{"compound": "Al2PSb", "space_group": "R3m", "method": "r²SCAN", "unit-cell parameter a [angstrom]": 4.113, "c [angstrom]": 20.27, "volumetric mass density [g/cm³]": 3.467, "average nearest-neighbour interatomic distance [angstrom]": 2.452, "minimum first-shell distance around P [angstrom]": 2.372, "longest P bond length in the first coordination shell [angstrom]": 2.471}
{"compound": "Mg6GaSn", "space_group": "Amm2, orthorhombic", "method": "BLYP", "calculated band-gap energy [eV]": 0.0}